{"formula": "Gd3YCu2O8", "sg": "Amm2", "xc": "DFT (r2SCAN)", "magnetization M [μ_B/atom]": 1.5}
{"formula": "RuCo2PtAl4", "case": "(11-20) film, about 8 Å thick ({110} on the underlying cubic axes), with Si for the outermost Al", "xc": "DFT (PBEsol)", "magnetization M [μ_B/atom]": 0.0}
{"formula": "intermetallic Ca4Mg2Co3Rh", "sg": "C2", "xc": "hybrid DFT (HSE06)", "magnetization M [μ_B/atom]": 0.5}
{"formula": "TiTa2Te4", "sg": "C2/m", "xc": "PBEsol+SOC", "magnetization M [μ_B/atom]": 0.1}
{"formula": "WMo2Co2", "sg": "I4mm", "case": "(110) surface, 8.8 Å film", "xc": "hybrid DFT (HSE06)", "magnetization M [μ_B/atom]": 0.5}
{"formula": "SrCoSeO6(11-20) slab", "sg": "P312", "case": "7.3 Å thick film", "xc": "r2SCAN+rVV10", "magnetization M [μ_B/atom]": 0.3}
{"formula": "iron arsenide (Fe3As)", "sg": "P6_3/mmc", "case": "(0001) slab, 10.5 Å thick film", "xc": "DFT-LDA", "magnetization M [μ_B/atom]": 1.7}
{"formula": "MnSnNi6", "sg": "Fm-3m", "xc": "rSCAN", "magnetization M [μ_B/atom]": 0.8}